First-principles data

Au7Ag2 (P-31m), cadmium substituting for gold (Cd_Au) (next to 6 Ag and 6 Au), on 1 of 21 sublattice sites by PBEsol (remark: doubtful) → substitutional energy -0.20 eV
rutile molybdenum(IV) oxide, (101) slab, slab thickness = 10.4 Å by r2SCAN → work function Φ 4.32 eV; vs measured: MoO2 (P21/c): work function = 5.9 eV (photoemission spectroscopy)
Sc5Te3 (P-31m) by TM → density of electronic states g(E) within roughly 0.4 eV on either side of the Fermi level 0.870 states/eV per atom
ScZnIn (P-62m), (10-10) slab, slab thickness = 13.1 Å by r2SCAN → surface energy γ 1.19 J m⁻²
La3RhNi2Sn3 (P-62m) by SevenNet-0 (machine-learned potential) → lowest q = 0 optical phonon frequency ν_opt (minus sign if imaginary) 58.85 cm⁻¹
FeCo4Ga5 (P4/mmm) by PET-OMat-S (machine-learned potential) → single-crystal elastic constant C44 101.6 GPa, VRH Poisson's ratio 0.326, polycrystalline P-wave velocity 5.456 km/s, polycrystalline shear wave velocity 2.773 km/s, θD from elastic constants 404.2 K
β-mercuric sulfide (F-43m), silver substituting for mercury (Ag_Hg), on 1 of 27 sublattice sites by PBEsol → computed gap between the highest occupied and lowest unoccupied levels 0.000 eV
BaSrAu4 (Immm) by r2SCAN → lattice parameter a 4.759 Å, unit-cell edge length b 8.133 Å, c lattice constant 8.354 Å, D_calc 10.40 g cm⁻³, avg. NN distance rNN 2.974 Å, shortest interatomic distance 2.765 Å
V4Mo2MnFe (Pmm2) by PBEsol (remark: doubtful: the average over energy may be far from the value at the Fermi level itself, and can even change the other way) → density of electronic states g(E) within roughly 0.4 eV on either side of the Fermi level 0.741 states/eV per atom
Pd3Ni (I4/mmm), (100) surface, 3.8 Å film by HSE03 (remark: doubtful: the cells may be in different spin or electronic states, so their differences needn't come from the stated change) → density of electronic states g(E) within roughly 0.2 eV on either side of the Fermi level 0.292 states/eV per atom, spin polarization near the Fermi level 2.86 %, largest local magnetic moment (spin contribution) 1.584 Bohr magnetons
MgSi2O5 (Cmcm) by HSE06 → lattice parameter a 3.189 Å, unit-cell edge length b 9.889 Å, c lattice constant 9.593 Å, D_calc 3.523 g cm⁻³, avg. NN distance rNN 1.730 Å, shortest interatomic distance 1.661 Å
LiSrBi (P4/nmm), (100) surface, 4.8 Å film by PBEsol+D3 → E_vac − E_CBM 2.58 eV